Q: What does r2SCAN+rVV10 give for individual Sb atom on a free-standing 1H-WS2 membrane with a hole of one W atom and the six S atoms bonded to it (remark: not checked against measurements; the empty opening is metastable; the atom falls into the opening, which then holds it; leaving the opening costs more)?
A: The barrier to cross the sheet from its landing position is 0.00 eV.

Q: What does RPBE on r2SCAN+rVV10 geometries give for single Mg atom on freestanding pristine monolayer HfS2 in the 1T phase (remark: not checked against measurements; may not be converged)?
A: The barrier to cross the sheet from its landing position is 3.55 eV.

Q: What does HSE06+rVV10 on r2SCAN+rVV10 geometries give for single Sb atom on freestanding pristine monolayer ZrS2 in the 1T phase (remark: not checked against measurements)?
A: The barrier to cross the sheet from its landing position is 2.73 eV.

Q: What does HSE06+rVV10 on r2SCAN+rVV10 geometries give for single In atom on freestanding 1H-phase WSe2 monolayer with two Se vacancies on opposite faces at nearest sites (remark: not checked against measurements; the saddle is unconfirmed)?
A: The barrier to cross the sheet from its landing position is 3.05 eV.

Task: estimate the HSE06+rVV10 on r2SCAN+rVV10 geometries result for one Ga atom on a free-standing 1H-MoS2 sheet with a MoS3 vacancy complex cut from the top side, three S neighbours of the missing Mo being absent (remark: not checked against measurements; a trap on the path costs more to leave; from below, a trap on the path costs more to leave; leaving the opening costs more).
Answer: top-to-bottom penetration barrier (E_b) from the as-landed adsorbed state 0.18 eV and through-sheet diffusion barrier from below, starting at the landing site 0.11 eV

Task: estimate the rev-vdW-DF2 result for Ta (single atom) / free-standing pristine 1L 1H-TaS2 (remark: not checked against measurements).
Answer: barrier to cross the sheet from its landing position 2.69 eV

Task: estimate the RPBE on r2SCAN+rVV10 geometries result for free-standing defect-free graphene with one Ti adatom, at 6% biaxial tensile strain (remark: not checked against measurements).
Answer: barrier to cross the sheet from its landing position 4.56 eV

Q: What does rev-vdW-DF2 on r2SCAN+rVV10 geometries give for lone nickel adatom on suspended monolayer graphene with a subnanometre one-ring pore (six C atoms removed) whose 6 edge atoms are each capped by one hydrogen atom (remark: not checked against measurements)?
A: The barrier to cross the sheet from its landing position is 0.88 eV.

Task: estimate the HSE06+rVV10 on r2SCAN+rVV10 geometries result for pristine monolayer hexagonal BN (h-BN), free-standing, with a single silver atom on it (remark: not checked against measurements).
Answer: barrier to cross the sheet from its landing position 9.32 eV

Q: What does HSE06+rVV10 on r2SCAN+rVV10 geometries give for one Ag atom on free-standing graphene with a divacancy whose 4 rim atoms are replaced by N (remark: not checked against measurements; leaving the opening costs more)?
A: The barrier to cross the sheet from its landing position is 0.38 eV and the through-plane migration barrier across the sheet from the deepest site is 0.30 eV.

Q: What does r2SCAN+rVV10 give for a lone Cr atom on free-standing graphene with a six-atom hole made by deleting a single ring (remark: not checked against measurements; the atom falls into the opening, which then holds it; leaving the opening costs more)?
A: The barrier to cross the sheet from its landing position is 0.00 eV.

Task: estimate the HSE06+rVV10 on r2SCAN+rVV10 geometries result for a single In atom on free-standing graphene with a single C vacancy (biaxial tension, 6%) (remark: not checked against measurements).
Answer: barrier to cross the sheet from its landing position 0.23 eV